First-principles data

formula & symmetry & case & method & remark & result \\
\hline
Bi$_2$Te$_2$S & - & two-dimensional structure, 2L, θ = 180°, Te atop S & rVV10 & doubtful & E$_{vac}$ − E$_{VBM}$ 5.30 eV \\
Co$_2$Ru$_4$WMo & P$\bar{6}$m2, No. 187 & superlattice, 2/2 stacking & DFT-LDA & doubtful & volume per atom 13.0 Å3/atom \\
Ga$_2$NP & P3m1, No. 156 & - & DFT (PBE) & - & volume per atom 16.1 Å3/atom \\
Pt$_2$Ti$_2$GeSi & P$\bar{4}$m2, No. 115 & - & DFT-LDA & - & volume per atom 16.7 Å3/atom \\